First-principles data

Formula  Symmetry  System  Method  Result
Hf2GeS4Se2  Cm  -0.5% uniaxial strain along [010]  vdW-DF  E_strain 0.214 meV/atom; longitudinal stress in uniaxial tension (+) or compression (−) -0.546 GPa
CaS  P6₃/mmc, no. 194  uniaxial strain ε = -1% along [112̄0]  BEEF-vdW  E_strain 0.715 meV/atom; longitudinal stress in uniaxial tension (+) or compression (−) -0.883 GPa
Ni2In-type MnCoGe  -  uniaxial strain ε = +1.5% along [112̄0]  SevenNet-0 (machine-learned potential)  E_strain 1.572 meV/atom; longitudinal stress in uniaxial tension (+) or compression (−) 2.724 GPa
Be₂SnSiAs₄  I4̄, no. 82  ε_biax = +0.8% in the (110) plane  r2SCAN+rVV10  E_strain 1.416 meV/atom; average in-plane stress (σxx + σyy)/2 (tensile > 0) 1.379 GPa
AgSnSb  F4̄3m, no. 216  uniaxial strain ε = +1.5% along [001]  DFT-LDA  E_strain 0.563 meV/atom; longitudinal stress in uniaxial tension (+) or compression (−) 0.711 GPa
Te  P3₁21, no. 152  uniaxial strain ε = -0.5% along [0001]  r2SCAN meta-GGA  E_strain 0.104 meV/atom; longitudinal stress in uniaxial tension (+) or compression (−) -0.191 GPa
Cs₃KAu₂AsP  Pm, no. 6  +2% (001) biaxial strain, out-of-plane dimension fixed  r2SCAN meta-GGA  E_strain 3.132 meV/atom; average in-plane stress (σxx + σyy)/2 (tensile > 0) 0.684 GPa
InAl₃P₂As₂  R3m, no. 160  ε_biax = -1% in the (0001) plane  r2SCAN-L  E_strain 2.744 meV/atom; average in-plane stress (σxx + σyy)/2 (tensile > 0) -1.727 GPa
Hf₂Zr₂S₃Se₅  P3m1, no. 156  ε_biax = +1.5% in the (0001) plane  rev-vdW-DF2  E_strain 4.909 meV/atom; average in-plane stress (σxx + σyy)/2 (tensile > 0) 2.143 GPa
Cs₂KRbAu₄Se₄  Imm2, no. 44  uniaxial strain ε = +2% along [100]  GGA-PBEsol  E_strain 1.395 meV/atom; longitudinal stress in uniaxial tension (+) or compression (−) 0.649 GPa
Sr₂AlNbO₆  Fm3̄m, no. 225  uniaxial strain ε = +3% along [111]  r2SCAN meta-GGA  E_strain 9.917 meV/atom; longitudinal stress in uniaxial tension (+) or compression (−) 8.878 GPa
wolframite-type GaTaO₄  -  +1% [100] uniaxial strain, lateral dimensions fixed  r2SCAN meta-GGA  E_strain 1.097 meV/atom; longitudinal stress in uniaxial tension (+) or compression (−) 3.299 GPa
Sr₄ZnCdBi₄  Cm, no. 8  ε_biax = +2.4% in the (001) plane  r2SCAN meta-GGA  E_strain 7.210 meV/atom; average in-plane stress (σxx + σyy)/2 (tensile > 0) 1.364 GPa
CdZn₅S₄Se₂  P3m1, no. 156  shear strain of +2.25% between the [0001] and [112̄0] directions  DFT-LDA  E_strain 0.829 meV/atom; shear stress τ 0.574 GPa
CaAl₂Te₄  P4/nbm, no. 125  ε_biax = -0.5% in the (001) plane  GGA-PBEsol  E_strain 0.289 meV/atom; average in-plane stress (σxx + σyy)/2 (tensile > 0) -0.310 GPa
wurtzite InAs  P63mc  -4.5% biaxial strain in the (0001) plane, other dimensions held  BEEF-vdW  E_strain 47.89 meV/atom; average in-plane stress (σxx + σyy)/2 (tensile > 0) -6.224 GPa